At the PW6B95-D3(BJ)//ωB97X-D3(BJ) level, the gas-phase ligand exchange Mo((CH3)3CN)2(N(CH3)2)2 + Al(CH3)3 → Mo((CH3)3CN)2(N(CH3)2)(CH3) + Al(N(CH3)2)(CH3)2 (remark: not checked against measurements) shows a ΔHr(T = 298 K) of -23.4 kJ mol⁻¹.

According to rev-vdW-DF2, the reaction CO2* → CO* + O* on Al-terminated RuAl(100) precovered with 11.2 CO per nm² (A = 1.07 nm²) (remark: the layer rearranges into a higher form than its reference, and a lower one may exist) has a C-O bond length in the transition state (breaking bond) of 1.83 Å, an abs(ν_imag) at the TS, rigid slab of 178 1/cm, a net Bader charge on the adsorbate in the activated complex of -1.58 e and an E_ZPE(TS) − E_ZPE(IS) of -0.07 eV.

According to DFT (r2SCAN), Sn migration by the interstitial mechanism in Ta2AlC (space group P63/mmc) has a magnetic moment of Sn in the lowest-energy state of 0 μ_B, a defect-induced volume change upon relaxation, lowest-energy state of 17.1 Å3, a shortest Sn-Ta distance in the lowest-energy state of 2.86 Å and a shortest Sn-Al distance in the lowest-energy state of 3.10 Å.

At the PBE0-D3(BJ)/SMD//B3LYP-D4 level, aqueous-phase scission of the zirconium–oxygen bond in Zr(OH)3-OZr(OH)3 (a molecular model for ZrO2) by H3PO4 (1 further explicit water, 1 mol/L etchant, metal-first pathway (the new group binds the metal first)) (remark: this method missed its lab check; in ωB97M-V/SMD it lies below a neighboring minimum, so is no barrier from that side; includes the metal's uptake of water; the metal may hold too few waters; forms with a further bridge, which can be much lower, were left out) shows an activation free energy from the separated reactants to the first transition state (Zr–O bond formation) at 25 °C of -45.0 kJ mol⁻¹.

According to PBEsol ΔSCF on r2SCAN+rVV10 geometries, a C atom (in a molecule with no bond to the surface; bonded to 3 H and N; one of 6 alike) of intact adsorbed ZrCp(NMe2)3 on hydroxyl-covered (0001) face of alpha-Al2O3 bearing 15.3 bridged OH groups per square nanometre (θ = 0.73 nm⁻²) (remark: its lab check passed, but had no case like this) has a C 1s binding energy (referenced to the vacuum level of the adsorbate-free surface, calibrated to one measured line) of 289.55 eV.

According to rev-vdW-DF2//r2SCAN+rVV10, the reaction W(CO)6 → W(CO)5* + CO (neutral ligand's displacement) on hydroxylated m-HfO2(-111), OH_t = 2.3 nm⁻² and OH_br = 2.3 nm⁻² (t = terminal, br = bridging) (surface supercell of 1.31 nm²) (remark: not checked against measurements) has a reaction energy with both reactants and products at infinite separation of 0.30 eV, a reaction energy excluding product desorption (separated reactants to adsorbed products) of -0.03 eV and a desorption energy of the gaseous product of 0.34 eV.

According to ωB97M-V/SMD//B3LYP-D4, the second reaction intermediate for cleaving the Si–N bond of Si(NHSiH3)(OH)2–NHSiH3 (a cluster representing silicon nitride) with H3PO4 and H3O⁺ in water (3 further explicit waters, etchant at 1 mol/L, its parts already together, associative path; at this point: adduct) has a WBI of the Si–N bond to the leaving group of 0.42, an IAO charge on the central Si atom of 1.80 e and a leaving-nitrogen IAO charge of -0.93 e.

At the binary-encounter-Bethe (BEB) theory on G0W0 levels//ωB97X-D3(BJ) level, gaseous SbCl2(NEtMe) (name: dichloro(ethylmethylamido)antimony) (remark: not checked against measurements) shows a total electron-impact ionization cross section at 10 eV of 0.140 Å², a total electron-impact ionization cross section at 12 eV of 0.899 Å², a total electron-impact ionization cross section at 15 eV of 3.60 Å², a total electron-impact ionization cross section at 20 eV of 8.91 Å², a total electron-impact ionization cross section at 30 eV of 16.2 Å² and a total electron-impact ionization cross section at 50 eV of 21.7 Å².

According to HSE06 ΔSCF on r2SCAN+rVV10 geometries, an N atom (in C4H11N2Zr; bonded to 2 C and Zr, and to Zr of the surface) of the adsorbed product of the step O-Zr(NMe2)3* → O-Zr(NMe2)(NMeCH2)* + HNMe2 (earlier: Zr(NMe2)4 binds at O-H and loses NMe2 as HNMe2) on surface-hydroxylated m-ZrO2(-111) (4.5 OH_br/nm²) (θ = 0.75 nm⁻²) (remark: its lab check passed, but had no case like this; the product may have lower forms) has a N 1s binding energy (referenced to the vacuum level of the adsorbate-free surface, calibrated to one measured line) of 402.69 eV.

According to r2SCAN+rVV10, a short-circuited capacitor of tetragonal P4mm KNbO3(001) with Co-terminated CoAl(001) electrodes (16 cation planes thick, NbO2 bottom and KO top terminations, CoAl electrodes in the CsCl structure coherently strained to the film, atomically sharp monodomain model, upward polarization (toward the top interface), layer index counted from the interface P points away from) (remark: not checked against measurements) has an average cation charge from Bader analysis in cation layer 13 of 2.86 e, an average cation charge from Bader analysis in cation layer 14 of 0.83 e, an average cation charge from Bader analysis in cation layer 15 of 2.80 e and an average cation charge from Bader analysis in cation layer 16 of 0.77 e.

According to transition-state theory on PBEsol with r2SCAN+rVV10's prefactor, a lone W adatom on the Ga-alloyed Mo(110) surface, with Ga in 25% of top-layer sites (remark: not checked against measurements; the added element's arrangement is assumed; the prefactor is assumed, and may be tenfold off) has a rate per path of the adatom exchange mechanism with a surface-layer atom at 25 °C of 1.1e-05 s⁻¹, a rate per path of the adatom exchange mechanism with a surface-layer atom at 100 °C of 0.031 s⁻¹, a rate per path of the adatom exchange mechanism with a surface-layer atom at 250 °C of 260 s⁻¹ and a rate per path of the adatom exchange mechanism with a surface-layer atom at 400 °C of 39000 s⁻¹.

According to transition-state theory on r2SCAN+rVV10, the reaction Si-CH3 + HBr → Si-Br + CH4 of one molecule with one Si-CH3 bond in OSG network (SiCOH) of composition Si30C10O55H30 with a third as many CH3 groups as silicon atoms (site selected as typical, Si–C distance 1.83 Å, first shell of 3 O and 1 C for the attacked Si, 3 H and 1 Si for the leaving C, Si–C–neighbor angles 110°, 111°, 111°) (remark: not checked against measurements; the glass is a bond-switching model; no tunnelling or back reaction) has a common logarithm of the preexponential factor A in s⁻¹ (T = 900 °C, zero-point contribution included) of 12.6.

According to r2SCAN on HSE06 geometries, mercury on the titanium site in tetragonal strontium titanium oxide (charge -1, spin 1/2, about C1 symmetry, nucleus: Hg with 6 O at 2.09 to 2.26 Å, part of the defect and with the most spin) (remark: this charge is never the stable one; some of the distortion may be the host's own) has a N↑ − N↓ in the atom's Voronoi cell of 0.256 electrons.

According to r2SCAN+rVV10, the reaction Al-O + H2 → Al-H + H-O of one molecule with one Al-O bond in Al2SiO5 with an amorphous structure (after reaction at one 1.92 Å bond chosen for a low-lying TS, a site with 5 O neighbors on the attacked Al and 3 Al on the leaving O, at 124° and 127° to the bond) (remark: a learned potential made the glass) has a d(Al–O) between the attacked and leaving atoms of 2.86 Å, a distance between the attacked Al and the attacking H of the molecule of 1.63 Å, a distance between the attacking H of the molecule and the transferred H of 1.35 Å and a d(O_leaving–H_transferred) of 1.02 Å.

According to r2SCAN+rVV10, one N2 molecule in non-crystalline SiOₓ of composition x = 1.5 (Si44O66 cell) (at one cell's bottleneck, in a ring of 6 Si and 6 O atoms, centred 1.96 Å from the nearest atom of the undisturbed glass, closest contact N to O 2.44 Å) (remark: the glass is a bond-switching model) has a site-to-site jump distance across the barrier of 6.6 Å, a maximum net displacement of a glass atom in the jump over the barrier of 0.1 Å, an ETS − E(shallower site) for that single hop at coarser settings of 1.85 eV and a barrier height of that single hop above the lower of its two minima, at coarser numerical settings of 1.97 eV.

According to TASK, C on O's site with added H near the interface of amorphous SiO2 on β-Ga2O3(-201) (at a depth of 3.2 Å inside the β-Ga2O3, measured from interface 1) (remark: one site in one model; a metastable level in HSE06; the passivant doesn't stay bonded at the defect; includes a wider rearrangement of the stack; an unsure charge correction; its depth differs with its charge; the same calculation in HSE06 missed its lab check) has a (+7/+5) trap energy level above the β-Ga2O3 valence band (ET − EV) of 2.79 eV and a (+5/+4) trap energy level above the β-Ga2O3 valence band (ET − EV) of 3.63 eV.

At the harmonic transition-state theory on RPBE//rev-vdW-DF2 level, the splitting of surface-bound SiBr2CH3 into surface-bound SiBrCH3 and one bromine adatom on the silicon/titanium-terminated (131) face of C54 TiSi2 (a-axis shortest, c-axis longest) shows a log10 of the rate constant of the forward reaction in s⁻¹ at 200 °C of 12.2, a log10 of the rate constant of the forward reaction in s⁻¹ at 300 °C of 12.3, a log10 of the rate constant of the forward reaction in s⁻¹ at 400 °C of 12.3 and a log10 of the reverse rate constant in s⁻¹ at 300 °C, per site at unit coverages of 8.1.

At the r2SCAN on HSE06 geometries level, mercury on the silicon site in 4H-carborundum (4H polytype, charge 0, spin 1, on the hexagonal site of Si, about Cs symmetry, nucleus: C with 3 Si at 1.84 to 1.85 Å and 1 Hg at 2.21 Å, with the most spin) shows a N↑ − N↓ in the atom's Voronoi cell of 0.403 electrons.

At the PBEsol on HSE06 geometries level, Cr on Ga's site in zinc-blende GaAs (space group F-43m) (charge -1, spin 2, about Cs symmetry, nucleus: Cr with 4 As at 2.48 to 2.51 Å, part of the defect and with the most spin) (remark: transition-metal guests' couplings missed their lab check; the orbital term is left out, and may be large) shows an isotropic ⁵³Cr hyperfine coupling constant of 11.3 MHz and an anisotropic hyperfine constant b of ⁵³Cr (A∥ = a + 2b) of -2.66 MHz.

At the harmonic transition-state theory on r2SCAN+rVV10//rev-vdW-DF2 level, the dissociation step O2(a) → 2 O(a) over Rh(211) with a Cp ligand density of 1.7 nm⁻² (A = 1.78 nm²) (remark: the same calculation in rev-vdW-DF2 missed its lab check on clean surfaces' barriers; the search may have missed a lower arrangement of the layer; any barrier to entering the layer is left out; the slab's lower magnetic state isn't used) shows a log10(reaction probability per collision from the gas) at 300 °C, site blocking by the layer ignored of 0.0.

According to r2SCAN+rVV10, the reaction Mg-O + NH3 → Mg-NH2 + H-O of one molecule with one Mg-O bond in MgSiO3 with an amorphous structure (at one 1.97 Å bond picked for a low transition state, with the attacked Mg bonded to 4 O, and the leaving O to 1 Si and 2 Mg at angles of 91° and 141° to the bond, before the molecule comes) (remark: a learned potential made the glass) has a net charge on the attacked Mg by Bader partitioning of 1.70 e and a net atomic charge of the leaving O from Bader analysis of -1.64 e.

According to PBEsol on r2SCAN geometries, Sc migration by the vacancy mechanism in WC (space group P-6m2) (on W's site, paired with a vacancy of W) (remark: not checked against measurements; may not be converged with the cell's size) has a solute–vacancy binding enthalpy at 0 K (positive when the pair is bound) of 0.67 eV.

According to detailed balance with unit sticking on r2SCAN+rVV10//rev-vdW-DF2, HfF3 on Hf/N-terminated HfN(100) (remark: the same calculation in rev-vdW-DF2 missed its lab check on binding energies) has a log10 of the desorption rate constant in s⁻¹ at 200 °C of -25.9, a log10 of the desorption rate constant in s⁻¹ at 300 °C of -18.3 and a log10 of the desorption rate constant in s⁻¹ at 400 °C of -13.0.

According to DFT (r2SCAN), Rh on Ru's site in Ru2Al3 (space group I4/mmm) has a Bader charge on Rh of -2.58 e, a local magnetic moment on Rh of 0 μ_B, a relaxation volume of 0.0 Å3, a minimum Rh-Al distance of 2.53 Å and a minimum Rh-Ru distance of 3.01 Å.